DFT results

Task: estimate the HISS result for Ge at the Zn position (Ge_{Zn}) in cubic ZnS (net spin 0 μB at charge +2 and 1 μB at charge +1) (remark: such values missed their lab check).
Answer: PL FWHM (0 K, electron capture, initial charge +2) 0.41 eV and luminescence band width at 0 K for capture of a hole by the defect with charge +1 0.39 eV

Q: What does HSE06 give for an OH-treated Ga dangling bond (N3 back-bonded) near the Si3N4/GaN interface on the polar faces (0.6 Å into the GaN from interface 1, the Ga face, (0001), of GaN against Si3N4) (remark: one site in one model; its depth differs with its charge)?
A: The total spin magnetization in charge state 0 is 0.00 μ_B.